DFT results

compound	space group	system	functional	lowest Γ-point phonon frequency excluding acoustic modes (imaginary reported as negative) [cm-1]
Cd4ZnSe2Te3	R3m	on the lattice of Hg4ZnSe2Te3	DFT-r2SCAN	22.35